Simulation summary

[NbO(C10H13N2O8)(H2O)] in water, distorted pentagonal bipyramidal, singlet, ligand bound by 2 amine N and 3 carboxyl O, protonated at carboxyl O; ligand, in any protonation state: ethylenediaminetetraacetate by ωB97M-V/SMD//B3LYP-D4 with no outer waters → intrinsic atomic orbital charge on Nb 1.76 e, intrinsic atomic orbital charge on the ethylenediaminetetraacetate ligand -1.37 e, intrinsic atomic orbital charge on the oxo ligand -0.64 e, intrinsic atomic orbital charge on the water ligand 0.24 e, intrinsic atomic orbital charge on the most positive H 0.452 e